{"compound": "Si_ad on Si-terminated C40-VSi₂(101̄0)", "system": "terminating atoms displaced, lowest energy found at the periodicity of the truncated bulk", "method": "GGA-PBEsol", "remark": "the same calculation in r2SCAN missed its lab check on pure metals' adatoms; its lowest form is Si vacancy plus 2 × Si adatom; a lower path may exist; this form of the face wouldn't be stable in equilibrium", "migration energy perpendicular to [010] [eV]": 1.24, "barrier height for diffusion across [010] (lowest metastable state on the path taken as zero) [eV]": 1.03}
{"compound": "N on O's site near the interface of amorphous HfO2 on amorphous InGaZn4O7", "system": "4.0 Å into the amorphous InGaZn4O7 from interface 2, at a site bonded to 1 Ga + 2 Zn", "method": "r²SCAN", "remark": "one site in one model; includes a wider rearrangement of the stack; not converged with the cell's size; the same calculation in HSE06 missed its lab check", "effective correlation energy U (negative for negative-U behavior), charge state +3 [eV]": -0.41}
{"compound": "CdTe (F-43m) with I replacing 6.25% of the Te atoms (9.0×10²⁰ cm⁻³)", "system": "neutral dopant repeated periodically, cell clamped at the dopant-free r2SCAN+rVV10 lattice, SO coupling ignored", "method": "HSE06 on r2SCAN geometries", "remark": "not checked against measurements", "Fermi level relative to the conduction band minimum in the rigid-band model of the undoped host with the same number of electrons [eV]": 1.191, "DOS at the Fermi level in the rigid-band approximation (undoped host, same electron density) [per eV per cm³]": 4.8e+21}
{"compound": "dititanium nitride", "space_group": "P4₂/mnm", "system": "Cl at an interstitial site, additional low-energy Cl_i geometry, neighbours Ti ×6 and N ×2, nearest pristine-lattice Ti site at 1.77 Å", "method": "r²SCAN", "shortest Cl-Ti interatomic distance [Å]": 2.22, "shortest Cl-N interatomic distance [Å]": 2.61}